DFT results

CuAu-I-type MnPd, double counting: fixed, bands: r2scan, kelvin: 600, wavelength: 5000 | r2SCAN+DMFT at 600 K with a fixed double counting | band gap in the paramagnetic state (DMFT optics) 0.0 eV | reflectivity at 5000 nm (DMFT) 84 % | α(5000 nm) from DMFT 27.9 per μm | DMFT optical spectral weight below 0.5 eV relative to band theory 38 % | α$_{sol}$ (flat surface, DMFT) 37 % | visible light transmittance of a 10 nm metal film (DMFT) 18 %